{"compound": "single C atom inserted into amorphous Ta75Si25", "system": "lowest-energy site, averaged over cells", "method": "DFT-r2SCAN", "remark": "a most stable site has a host atom moved to another place, and a lower one may have been missed; a learned potential made the glass", "C–host nearest-neighbor distance [Å]": 2.14, "coordination number of C": 6}
{"compound": "single C atom inserted into amorphous Ti42C17N41", "system": "lowest-energy site, averaged over cells", "method": "DFT-r2SCAN", "remark": "a most stable site has a host atom moved to another place, and a lower one may have been missed; a learned potential made the glass", "C–host nearest-neighbor distance [Å]": 1.35, "coordination number of C": 5}